* GeO3Sn (space group #15), 300 K: DFT-r2SCAN median free path (heat carriers) 15 nm, median speed (heat carriers) 2.4 km/s, median lifetime (heat carriers) 6.1 ps
* orthorhombic lithium manganese(III) oxide: r²SCAN+U and HSE06 static permittivity 27
* half-Heusler MnPtSn (space group #216): DFT-r2SCAN mean on site force constant (Mn) 88 N/m, mean on site force constant (Pt) 159 N/m, mean on site force constant (Sn) 136 N/m
* FeGaLa2O6 (space group #14), 300 K: r²SCAN+U lattice thermal conductivity 4.8 W/(m K), isotopically pure lattice thermal conductivity 4.8 W/(m K), lattice thermal conductivity in 100 nm grains 3.1 W/(m K), lattice thermal diffusivity 1.7 mm²/s, isochoric heat capacity 2.80 MJ/(m³ K), heat capacity weighted anharmonic linewidth percent of frequency 3.1
* Cl9RbW3 (space group #147): r²SCAN+U mean on site force constant (Rb) 15 N/m, mean on site force constant (W) 266 N/m, mean on site force constant (Cl) 104 N/m
* Cr2GeS4 (space group #227): DFT-r2SCAN (remark: has imaginary modes) most imaginary phonon frequency -57 cm-1, highest phonon frequency 312 cm-1
* Ir2NZr4 (space group #227): DFT-r2SCAN (remark: has imaginary modes) most imaginary phonon frequency -58 cm-1, highest phonon frequency 477 cm-1
* Pb2O(SO4) (monobasic lead sulfate) (space group #12): DFT-r2SCAN mean phonon frequency (Pb) 80 cm-1, mean phonon frequency (S) 656 cm-1, mean phonon frequency (O) 443 cm-1